With r2SCAN+rVV10, we obtain for α-Li₂O(111)/tetragonal Bi₂O₂Se(101), fit 3 a W_sep of 0.530 J/m², a closest atomic contact across the interface of 1.93 Å and a potential step due to the interface dipole of -0.770 eV.